Calculated properties

- TlInCl₄Br₂ (No. 1): DFT (LDA) (remark: doubtful: it includes the strain energy of another functional's geometry) alloy formation enthalpy from the Cm parent compounds TlCl₂Br and InCl₂Br 0.284 meV/atom